{"compound": "calcium cobalt fluoride CaCoF4", "space_group": "I41/a, No. 88", "system": "(001) surface plane, d_slab = 8.2 Å", "method": "MACE-MPA-0 (machine-learned potential)", "surface energy [J/m²]": 0.47}
{"compound": "Sn2Ge2SSe7", "space_group": "P3m1", "system": "neutral Se vacancy (site 6 of 7), 36-atom cell", "method": "rev-vdW-DF2", "density of states within about 0.4 eV of the Fermi level [states/eV per atom]": 0.288}
{"compound": "In3Ga4P6As", "space_group": "Imm2, No. 44", "system": "Si dopant on a P site (site 3 of 6), sublattice concentration 1/12", "method": "PBEsol", "substitution energy [eV]": 1.63}
{"compound": "L21 TiCu2Al", "system": "Re dopant on a Cu site, 6.25% Re-doped", "method": "r2SCAN", "lattice constant a [Å]": 5.998, "mean distance from the doped site to its 8 nearest neighbours [Å]": 2.619, "change in volume per atom [%]": 0.881}
{"compound": "magnesium vanadium chloride MgV2Cl6", "space_group": "C2/m, No. 12", "system": "2D form, layer number N = 1", "method": "HSE06+D3(BJ)", "remark": "not the ground state", "electron effective mass [electron masses]": 0.98}
{"compound": "ordered MoTe1.5S0.5", "space_group": "Cm, No. 8", "method": "SG4", "theoretical band gap [eV]": 0.77}
{"compound": "Au2Ag", "space_group": "Cmcm", "system": "(100) surface, 10.2 Å film", "method": "PBEsol", "theoretical band gap [eV]": 0.00}
{"compound": "cesium thallium zinc antimonide CsTlZn2Sb2", "space_group": "P-3m1, No. 164", "system": "(11-20) surface plane, d_slab = 4.5 Å", "method": "HSE06", "mean distance to the nearest neighbour [Å]": 2.825, "distance between the film's outermost nuclei [Å]": 3.901, "shortest distance between two atoms [Å]": 2.512}
{"compound": "barium calcium cadmium arsenide BaCaCdAs2", "space_group": "Cmc21, No. 36", "system": "K dopant on a Ba site, sublattice concentration 1/6", "method": "r²SCAN+SOC", "remark": "doubtful: it includes the strain energy of another functional's geometry", "substitution energy [eV]": 2.07}
{"compound": "uranium nickel boride UNiB4", "space_group": "I4/mmm, No. 139", "system": "C dopant on a B site (3-fold site), sublattice concentration 1/32", "method": "SevenNet-0 (machine-learned potential)", "substitution energy [eV]": 0.88}
{"compound": "Sc2GeTe", "space_group": "R-3m, No. 166", "system": "neutral vacancy on the Sc sublattice, vs. pure elements, 28 atoms/cell", "method": "MACE-MPA-0 (machine-learned potential)", "formation energy [eV]": 3.31}
{"compound": "LaCoBC", "space_group": "P4/nmm, No. 129", "method": "PET-OMat-S (machine-learned potential)", "bulk modulus [GPa]": 124}
{"compound": "ordered Ge0.375Si0.625", "space_group": "I-42m, No. 121", "method": "rSCAN", "remark": "doubtful: it includes the strain energy of another functional's geometry", "formation energy [eV per atom]": 0.02}
{"compound": "ordered Sc0.4In0.2Al0.4N", "space_group": "Imm2, No. 44", "system": "neutral antisite In on the Sc sublattice (site 2 of 2), vs. pure elements, 50 atoms/cell", "method": "optB88-vdW", "remark": "doubtful: it includes the strain energy of another functional's geometry", "formation energy [eV]": 5.29}
{"compound": "cobalt silicide CoSi", "space_group": "P21/c, No. 14", "system": "(010) surface plane, d_slab = 8.7 Å", "method": "HSE06", "theoretical band gap [eV]": 0.00}
{"compound": "MgNb2Ir2", "space_group": "P4/mbm", "system": "(100) surface, 15.3 Å film", "method": "HSEsol", "remark": "doubtful: it includes the strain energy of another functional's geometry", "surface energy [J/m²]": 2.88}